Simulation summary

* clean Ru(0001) vs. methylated amorphous SiO2 as a proxy for SiOCH, with Si-CH3 and OH densities of 2.8 and 1.4 nm⁻², initial uptake of bis(2,4-dimethylpentadienyl)ruthenium after the inhibitor bis(dimethylamino)dimethylsilane (100 Pa; a full layer wherever it stays), precursor at 10 Pa: transition-state theory on optB88-vdW//r2SCAN+rVV10 (no better than guessing on published processes) (remark: r2SCAN+rVV10 missed its lab check on sticking probabilities; first steps on ideal surfaces, not a film's selectivity; one patch of a glass that a learned potential made; the slab may have a lower form; this approach missed its lab check on selectivity; uptake on Ru(0001) may be too high; uptake on SiOCH is rough) log10 of the uptake rate ratio of Ru(0001) to SiOCH at 150 °C 9.2, log10 of the uptake rate ratio of Ru(0001) to SiOCH at 250 °C 7.0, log10 of the uptake rate ratio of Ru(0001) to SiOCH at 350 °C 5.6